Simulation summary

Task: estimate the LDA result for Re at a substitutional site in face-centered cubic Ir (6.25% Re-doped).
Answer: mean density of states in a window of roughly ±0.4 eV centred on EF 0.924 states/eV per atom

Q: What does WC give for a neutral missing As atom (site 2 of 3) in In₄Ga₄As₃Sb₅ in Pmm2, No. 25 (32-atom simulation cell, with respect to the elemental phases) (remark: doubtful: it includes the strain energy of another functional's geometry)?
A: The ΔEf is 2.38 eV.

Task: estimate the rev-vdW-DF2 result for a sheet of HfMo2O8 in P-3m1 (1 layer).
Answer: formation energy per atom -2.50 eV per atom

Experiment gives undoped CdGeP2 (I-42d) a band gap of 1.8 eV.
Q: What does HISS give for Co substituting for Cd in chalcopyrite CdGeP2 in I-42d (1 in 10)?
A: The calculated maximum bandgap in the neighbourhood of the Fermi energy is 2.072 eV, the calculated energy of the lowest unoccupied state relative to the highest occupied state is 2.072 eV, the total spin moment per cell is 3 Bohr magnetons and the highest spin moment of any atom is 2.573 Bohr magnetons.

Q: What does BEEF-vdW give for a Ge substitutional on Sn in intermetallic BaAu₂AlSn in Cmme, No. 67 (1 of 6 replaced) (remark: doubtful: it includes the strain energy of another functional's geometry)?
A: The substitution energy E_sub is 0.43 eV.

Q: What does r2SCAN+D3(BJ)-ATM give for a neutral missing Rh atom in intermetallic Ru₂RhAl₃ in P3̄m1, No. 164 (periodic cell with 36 atoms)?
A: The mean density of states in a window of roughly ±0.4 eV centred on EF is 0.465 states/eV per atom.

Task: estimate the r2SCAN+D3(BJ) result for a Se substitutional on N in Hf₂Zr₂CN in Cmmm, No. 65 (1 of 4 replaced).
Answer: substitution energy E_sub 3.05 eV

Task: estimate the rev-vdW-DF2 result for a W substitutional on vanadium in VCrB₂ (vanadium chromium boride) in Amm2, No. 38 (1 of 7 replaced) (remark: doubtful: it includes the strain energy of another functional's geometry).
Answer: substitution energy E_sub 0.99 eV

Q: What does r²SCAN give for a (001)-cut slab of YAgS₂ (yttrium silver sulfide) (~12 Å thick, indexed on the ordered crystal's axes, outermost S replaced by Te)?
A: The calculated lowest direct bandgap is 1.971 eV.

Task: estimate the SOGGA result for a neutral missing Zn atom (site 2 of 4) in CdZnSSe in R3m, No. 160 (periodic cell with 48 atoms) (remark: doubtful: the moment doesn't fit the electron count, so bands are partly filled on this k-mesh).
Answer: total spin moment per cell 0.761 Bohr magnetons and highest spin moment of any atom 0.178 Bohr magnetons

Task: estimate the r2SCAN+D3(BJ)-ATM result for the (1 1 0) face of intermetallic HfZr₂Ag in P4/mmm, No. 123 (8.9 Å slab).
Answer: mean density of states in a window of roughly ±0.2 eV centred on EF 1.145 states/eV per atom

Task: estimate the PBEsol+SOC result for a Mo substitutional on La in LaTaO₄ (lanthanum tantalum oxide) in Cmc2₁, No. 36 (1 of 4 replaced).
Answer: total spin moment per cell 2.984 Bohr magnetons, highest spin moment of any atom 2.349 Bohr magnetons and largest magnitude of the atomic orbital moment μL 0.085 Bohr magnetons